SrS3 (space group Aea2)
functional: r2SCAN+D3(BJ)
remark: doubtful
static k value: 11.1

Al3PAsSb (space group Cm), +4.5% [010]/[001] shear strain
functional: r2SCAN+SOC
calculated band gap: 0.79 eV

Au3Ga (space group Pm-3m)
functional: PBEsol
density of electronic states g(E) within roughly 0.4 eV on either side of the Fermi level: 0.385 states/eV per atom
highest Γ-point phonon frequency of the simulation cell: 165.5 cm^-1

β-trisilicon tetranitride (space group P63/m), +1.5% (0001) biaxial strain
functional: TM
strain energy per atom: 7.882 meV/atom
average in-plane stress (σ_xx + σ_yy)/2 (tensile > 0): 8.235 GPa